First-principles data

optB88-vdW//r2SCAN+rVV10 run on clean molybdenum (110) surface, reaction butanal → C4H7O* + H* (by C-H scission), 1.12 nm² of surface per supercell (remark: not checked against measurements) finished: energy change of reaction from isolated reactants to adsorbed products = -2.48 eV
rev-vdW-DF2//r2SCAN+rVV10 run on clean ruthenium (0001) surface, reaction AlMe3 → AlMe2* + Me* (AlMe3 = trimethylaluminium) at a full inhibitor layer of butanethiol (bound by BuSH → C4H9S* + ½ H2; 5.7 per nm²), 1.57 nm² of surface per supercell (remark: not checked against measurements; the inhibitors move aside, over an unknown barrier) finished: energy change of reaction from isolated reactants to adsorbed products = 0.44 eV